4H-SiC, Sn incorporated on the C sublattice, 4H, C h-site, charge state 0, isotropic average by PBEsol (partly with r²SCAN force constants) + T-matrix and Boltzmann transport (remark: the same calculation in r2SCAN missed its lab check; from a small supercell, whose images affect the defect strongly) -> defect concentration n_d that lowers κ_L by 10% at 300 K 1e+18 cm⁻³, defect concentration n_d that lowers κ_L by 50% at 300 K 3.2e+19 cm⁻³